Q: What does r2SCAN meta-GGA give for BeGeP2 (Pna2_1)?
A: The density is 3.41 g/cm³, the energy above competing phases is 13 meV/atom and the cohesive energy is 3.94 eV/atom.